crystal & space group & case & theory & plasma frequency (r2SCAN, with any SOC correction) [eV] \\
\hline
titanium tantalum nitride (Ti$_7$TaN$_8$) & No. 225 & - & the bands' velocities (r2SCAN, with PBEsol's spin-orbit correction) & 7.70 \\
BaMg2Pb2 & P4/nmm & spin-orbit: if heavy & the bands' velocities (r2SCAN, with PBEsol's spin-orbit correction) & 3.43 \\
Ta2NbB2 & P4/mbm & - & the bands' velocities (r2SCAN, with PBEsol's spin-orbit correction) & 4.61 \\
Zr$_5$GeSb$_3$ & No. 193 & - & the bands' velocities (r2SCAN, with PBEsol's spin-orbit correction) & 2.67 \\
hafnium aluminum carbide (Hf$_3$Al$_4$C$_6$) & No. 166 & - & the bands' velocities (r2SCAN, with PBEsol's spin-orbit correction) & 2.62 \\
niobium platinum telluride (Nb$_2$PtTe$_6$) & No. 12 & spin-orbit: if heavy & the bands' velocities (r2SCAN, with PBEsol's spin-orbit correction) & 2.02 \\
scandium zirconium telluride (ScZr$_2$Te$_4$) & No. 12 & - & the bands' velocities (r2SCAN, with PBEsol's spin-orbit correction) & 2.25 \\
scandium telluride (Sc$_5$Te$_8$) & No. 12 & - & the bands' velocities (r2SCAN, with PBEsol's spin-orbit correction) & 1.88 \\